Au2AgIn2 in Pmmn, orthorhombic, (010)-oriented surface, film thickness 9.3 Å by PBEsol (remark: doubtful) → work function 4.37 eV
Sr2Rh4ZnSn3 in P-4m2, tetragonal, neutral vacant tin site (4-fold site), pure-element reservoirs, 30-atom supercell by WC (remark: doubtful: it includes the strain energy of another functional's geometry) → formation energy 2.78 eV
ZrTiPd2, (110) film, about 13 Å thick (on the ordered crystal's own axes), with Ni for the outermost Pd by PBEsol → mean distance to the nearest neighbour 2.604 Å, height between the outermost atoms 10.87 Å, distance from a replaced site to the nearest atom of the rest of the film 2.316 Å
RbSb2 in C2/m, monoclinic, (110)-oriented surface, film thickness 4.0 Å by HISS (remark: doubtful: it includes the strain energy of another functional's geometry) → surface energy 0.36 J/m2
PdFeOTe in P4/nmm, (100) surface, 5.8 Å film by PBEsol → calculated band gap 0.00 eV
ZrTiMo2C4 in C2/m, (010) surface, 4.6 Å film by PBEsol → surface energy 3.19 J/m2
CsMg2Cd2As3 in Pmmm, orthorhombic, neutral arsenic self-interstitial, pure-element reservoirs, 32-atom supercell by LDA (remark: doubtful: it includes the strain energy of another functional's geometry) → formation energy 1.56 eV
PdNb2S4Se2 in C2/m, monoclinic, aluminum incorporated on the palladium sublattice, 1 of 5 replaced by r2SCAN (remark: doubtful: it includes the strain energy of another functional's geometry) → substitution energy -0.59 eV
Ti3WCo2 in P4/mmm, tetragonal, (110)-oriented surface, film thickness 8.6 Å by SevenNet-0 (machine-learned potential) → surface energy 2.02 J/m2
Y6P3TeSe2 in P-1, Cl substituting for P (site 2 of 2), 1 in 9 by LDA (remark: doubtful: it includes the strain energy of another functional's geometry) → substitution energy 0.45 eV
Au3Ag12In in P4/mmm, tetragonal, neutral vacant silver site (site 1 of 5), pure-element reservoirs, 32-atom supercell by r2SCAN → formation energy 0.72 eV
double perovskite MgLa2PtO6 by LDA → hole mass (harmonic mean over directions) 1.945 m_e
Y2NbIr3 in P63/mmc, Sc substituting for Nb, 1 in 6 by r2SCAN → lattice constant a 5.623 Å, lattice constant c 8.238 Å, mean distance from the doped site to its 6 nearest neighbours 2.714 Å, change in volume per atom 0.316 %
Hf2TaSe3Te3 in Cm, neutral Ta-on-Hf antisite (next to 2 Se and 4 Te), 27-atom cell by r2SCAN → density of states within about 0.4 eV of the Fermi level 0.372 states/eV per atom
InAlGa2SbAs3 in Pmm2, orthorhombic by PET-OMat-S (machine-learned potential) → energy of mixing from InAl3SbAs3 and InGa3SbAs3 in the Pmm2 structure 7.449 meV/atom
Ru2PtGa3 in P4/mmm, tetragonal, neutral vacant gallium site (next to 6 Ga, 4 Pt and 4 Ru), pure-element reservoirs, 24-atom supercell by HSE06 (remark: doubtful: it includes the strain energy of another functional's geometry) → formation energy 2.94 eV